InMo3Te3 (P63/m); PBEsol, at 300 K with vibrations; volume at 300 K with vibrations by PBEsol: 24.98 Å³ per atom
tetragonal MgCdPb (P4mm); r2SCAN, for the best-conducting or the mean polarisation; energy of the lowest plasmon for the best-conducting or the mean polarisation: 10.72 eV
trigonal CuAsCl (P-3m1); DFT-r2SCAN; density: 4.49 g/cm³; energy above competing phases: -43 meV/atom; cohesive energy: 3.14 eV/atom
tetragonal Th2Au3N2 (I4/mmm); DFT-r2SCAN; formation energy: -1.12 eV per atom
BaPdS2 (Cmcm); r2SCAN+rVV10; calculated least direct gap: 0.32 eV
monoclinic La2SnS4 (Cc); r2SCAN+rVV10; formation energy: -1.94 eV per atom
tetragonal Zr7Sn (P4/mmm); DFT-r2SCAN; formation energy: -0.16 eV per atom
hexagonal Sr4NiPtCu2 (P-6m2); DFT-r2SCAN; density: 4.87 g/cm³; energy above competing phases: 40 meV/atom; cohesive energy: 3.43 eV/atom; states at Fermi level: 0.76 per eV per atom
orthorhombic FeGeSe2 (Pmn21); DFT-r2SCAN; calculated band gap: 0.41 eV
orthorhombic LiSr2Sn3 (Pmmn); r2SCAN+rVV10; calculated band gap: 0.00 eV
tetragonal PdPt4InSi (P4/mmm); DFT-r2SCAN; net magnetic moment: 0.00 μB per atom
trigonal BiScWO6 (P3); DFT-r2SCAN; volume: 13.6 Å³ per atom
orthorhombic NaZnP (Pnma); DFT-r2SCAN; mean electron effective mass: 0.45 electron masses
LiCrSnSe4 (P2/m), transition: Néel; PBE force theorem; Curie-Weiss temperature by the force theorem: -15 K; magnon bandwidth by the force theorem: 36 meV; magnon speed by the force theorem: 12.7 km/s
cubic LiSn (Pm-3m); DFT-PBEsol; formation energy: -0.35 eV per atom [experiment: LiSn (ζ): formation enthalpy -70.2 kJ/mol]
triclinic Cs4Te2Se3S (P1); DD-RSH-CAM with spin-orbit coupling; calculated excess of the least direct gap over the band gap by DD-RSH-CAM: 0.03 eV